First-principles data

formula  system  method  remark  result
clean W(110) surface  reaction Hf(NEtMe)4 → C12H31HfN4* + H* (by C-H scission; Hf(NEtMe)4 = tetrakis(ethylmethylamido)hafnium) at a full inhibitor layer of butanethiol (bound by BuSH → C4H9* + S* + ½ H2; 2.7 per nm²), less one molecule per cell,, 1.48 nm² cell, gas at 10 Pa  transition-state theory on optB88-vdW//r²SCAN+rVV10  not checked against measurements; with estimated vibrations  Arrhenius parameter E_a for the rate constant from the adsorbed state at 250 °C 0.29 eV; decadic logarithm of the rate coefficient in s⁻¹ for reaction out of the adsorbed state at 250 °C 6.6; log10 of the reaction probability at 250 °C -1.4
clean Ru(0001) surface  reaction [C2H2N3]H* + HfCl4 → [C2H2N3]HfCl3* + HCl at a full inhibitor layer of 1,2,4-triazole (bound by triazole → C2H3N3*; 3.8 per nm²), 1.57 nm² cell, gas at 10 Pa  transition-state theory on r²SCAN+rVV10  not checked against measurements; from a constrained structure, not a true saddle; the true top may be higher; with estimated vibrations  Arrhenius parameter E_a for the rate constant from the adsorbed state at 250 °C 1.71 eV; log10 A (s⁻¹), reaction from the adsorbed state, 250 °C 13.1; decadic logarithm of the rate coefficient in s⁻¹ for reaction out of the adsorbed state at 250 °C -3.3; log10 of the reaction probability at 250 °C 0.0